{"formula": "ZrRhCu", "sg": "P4/nmm", "xc": "r2SCAN", "plasma frequency anisotropy ωp,mid/ωp,max along the principal axes": 1, "total solar absorptance of a smooth, flat surface [%]": 46, "T_vis (daylight, 10 nm thick film) [%]": 26, "−ε′/ε″ (633 nm)": 0.00, "optical reflectivity at a wavelength of 633 nm [%]": 41, "absolute reflectance anisotropy between polarizations at 633 nm [points]": 15}
{"formula": "YMgGa", "sg": "P-62m", "xc": "r2SCAN", "remark": "only rough, in a semimetal", "plasma frequency anisotropy ωp,mid/ωp,max along the principal axes": 0.57}
{"formula": "Ru5Rh4", "sg": "R-3m", "xc": "r²SCAN+rVV10", "plasma frequency anisotropy ωp,mid/ωp,max along the principal axes": 1, "total solar absorptance of a smooth, flat surface [%]": 22, "T_vis (daylight, 10 nm thick film) [%]": 7, "−ε′/ε″ (1550 nm)": 0.96, "optical reflectivity at a wavelength of 1550 nm [%]": 88, "absolute reflectance anisotropy between polarizations at 1550 nm [points]": 1}
{"formula": "Co2 Fe5", "sg": "#166", "xc": "r2SCAN", "plasma frequency anisotropy ωp,mid/ωp,max along the principal axes": 1, "total solar absorptance of a smooth, flat surface [%]": 38, "T_vis (daylight, 200 nm thick film) [%]": 0.00, "−ε′/ε″ (555 nm)": 0.01, "optical reflectivity at a wavelength of 555 nm [%]": 52, "absolute reflectance anisotropy between polarizations at 555 nm [points]": 1}
{"formula": "ZrCoSn", "sg": "P-62m", "xc": "r2SCAN", "plasma frequency anisotropy ωp,mid/ωp,max along the principal axes": 0.30, "total solar absorptance of a smooth, flat surface [%]": 46, "T_vis (daylight, 200 nm thick film) [%]": 0.00, "−ε′/ε″ (555 nm)": 0.00, "optical reflectivity at a wavelength of 555 nm [%]": 54, "absolute reflectance anisotropy between polarizations at 555 nm [points]": 4}
{"formula": "Fe3Co4Si", "sg": "I4/mmm", "xc": "r2SCAN", "plasma frequency anisotropy ωp,mid/ωp,max along the principal axes": 1, "total solar absorptance of a smooth, flat surface [%]": 41, "T_vis (daylight, 10 nm thick film) [%]": 21, "−ε′/ε″ (633 nm)": 0.10, "optical reflectivity at a wavelength of 633 nm [%]": 58, "absolute reflectance anisotropy between polarizations at 633 nm [points]": 1}
{"formula": "ordered Hf0.2Ti0.8Se2", "sg": "#12", "xc": "r²SCAN+D4", "remark": "only rough, in a semimetal", "plasma frequency anisotropy ωp,mid/ωp,max along the principal axes": 1}
{"formula": "Cd1 Sb2 Sn2", "sg": "#166", "xc": "r²SCAN+rVV10", "plasma frequency anisotropy ωp,mid/ωp,max along the principal axes": 1, "total solar absorptance of a smooth, flat surface [%]": 26, "T_vis (daylight, 10 nm thick film) [%]": 11, "−ε′/ε″ (633 nm)": 0.64, "optical reflectivity at a wavelength of 633 nm [%]": 76, "absolute reflectance anisotropy between polarizations at 633 nm [points]": 0}
{"formula": "Al1 Cu1 O1 Te1", "sg": "#129", "xc": "r2SCAN", "plasma frequency anisotropy ωp,mid/ωp,max along the principal axes": 1, "total solar absorptance of a smooth, flat surface [%]": 47, "T_vis (daylight, 10 nm thick film) [%]": 49, "−ε′/ε″ (633 nm)": 0.00, "optical reflectivity at a wavelength of 633 nm [%]": 30, "absolute reflectance anisotropy between polarizations at 633 nm [points]": 6}
{"formula": "Fe4 Ni3", "sg": "#139", "xc": "r2SCAN", "plasma frequency anisotropy ωp,mid/ωp,max along the principal axes": 1, "total solar absorptance of a smooth, flat surface [%]": 35, "T_vis (daylight, 10 nm thick film) [%]": 18, "−ε′/ε″ (633 nm)": 0.10, "optical reflectivity at a wavelength of 633 nm [%]": 59, "absolute reflectance anisotropy between polarizations at 633 nm [points]": 4}
{"formula": "Bi1 In1 Sn1", "sg": "#109", "xc": "r²SCAN+rVV10", "plasma frequency anisotropy ωp,mid/ωp,max along the principal axes": 1, "total solar absorptance of a smooth, flat surface [%]": 56, "T_vis (daylight, 200 nm thick film) [%]": 0.00, "−ε′/ε″ (555 nm)": 0.00, "optical reflectivity at a wavelength of 555 nm [%]": 46, "absolute reflectance anisotropy between polarizations at 555 nm [points]": 4}
{"formula": "Sb1 Se6 Te2", "sg": "#162", "xc": "r²SCAN+rVV10", "plasma frequency anisotropy ωp,mid/ωp,max along the principal axes": 1, "total solar absorptance of a smooth, flat surface [%]": 50, "T_vis (daylight, 10 nm thick film) [%]": 15, "−ε′/ε″ (633 nm)": 0.00, "optical reflectivity at a wavelength of 633 nm [%]": 51, "absolute reflectance anisotropy between polarizations at 633 nm [points]": 2}